1. ZnScSe (zinc scandium selenide) [P4/nmm]: DFT (r2SCAN) shear modulus μ 36 GPa, Young's modulus 92 GPa
2. wurtzite BeTe, wavelength: 355, thickness: 2000, diameter: 50, bias: 3, gap: HSE06, bands: semilocal: HSE06, with r2SCAN's spin-orbit correction calculated photodiode band gap 2.44 eV
3. FePd intermetallic [P4/mmm]: DFT (PBEsol) average current spin polarisation with electron–phonon scattering alone 93 %, highest spin polarisation of the phonon-limited conductivity along any direction 98 %, magnitude of the mean phonon-limited current spin polarization 93 %, phonon-limited resistivity along the most conductive direction at 300 K 3.10 μΩ-cm
4. BaFeN₂ (barium iron nitride) [C2/c]: DFT (r2SCAN) largest local moment 2.00 μ_B, saturation magnetization 0.00 T, FM stabilisation energy against the most favourable competing order -78 meV per magnetic atom
5. AgGa₂Si₂AsP₄ [C2]: DFT (r2SCAN) formation energy -0.28 eV/atom
6. RhIrWO₆ (rhodium iridium tungsten oxide) [P321]: r2SCAN+U shear modulus μ 88 GPa, Young's modulus 235 GPa
7. GeSiB₅ [C2]: DFT (r2SCAN) magnetic moment per atom 0.00 μB per atom
8. AgCd3 [P63/mmc], (0001) surface: DFT (r2SCAN) surface formation energy 0.66 J/m^2
9. quartz-type BPO4 [P3121], temperature: 300: r2SCAN+rVV10 c-axis lattice thermal conductivity at 300 K from the Boltzmann transport equation with r2SCAN 24.76 W/(m K)
10. LaTiRuO6 [P6322]: r2SCAN+U, quasi-harmonic to first order r2SCAN+U mean linear CTE at 300 K 4.5 ppm/K, mean αL (r²SCAN+U, 300–1000 K) 5.7 ppm/K, average Grüneisen parameter at 300 K (r2SCAN+U) 0.83, (∂p/∂T)_V (300 K, r2SCAN+U) 1.98 MPa/K
11. Ta₃Ir₄Al intermetallic [P4/mmm]: r2SCAN, quasi-harmonic to first order r2SCAN-calculated average linear thermal expansivity at T = 300 K 7.4 ppm/K, linear thermal expansivity α averaged from 300 K to 1000 K using the r2SCAN meta-GGA 7.7 ppm/K, thermodynamic Gruneisen parameter γth at T = 300 K from the r2SCAN meta-GGA 2.38, (∂P/∂T)_V at 300 K (r2SCAN) 6.21 MPa/K
12. CuAuO₂ (copper gold oxide) [P2₁/c]: r2SCAN+U magnetic moment per atom 0.00 μB per atom
13. VGe (vanadium germanide) [Pnma], ISPIN = 1: DFT (r2SCAN) crystallographic density Dx 7.15 g/cm3, E_coh per atom 4.33 eV/atom, DOS at EF 1.286 per eV per atom
14. zinc-blende ZnPo, temperature: 300: Boltzmann equation in r2SCAN+rVV10 direction-averaged lattice contribution to the thermal conductivity at 300 K from Boltzmann transport theory at the r2SCAN level 10.83 W/(m K), lowest directional κL at 300 K (r2SCAN, phonon BTE) 10.83 W/(m K), max-to-min anisotropy ratio of the phonon thermal conductivity at 300 K from r²SCAN BTE calculations 1.00, r2SCAN Boltzmann-equation mean phonon linewidth relative to frequency at 300 K 0.97 %, off-diagonal share of the lattice thermal conductivity at 300 K from r2SCAN Boltzmann transport 0.89 %
15. Ba₂CuO₄ (barium copper oxide) [I4/mmm]: DFT (r2SCAN) formation energy -1.94 eV/atom
16. Magnéli phase Ti₅O₉: r2SCAN+U, with HSE06's ε∞ static εr 31.4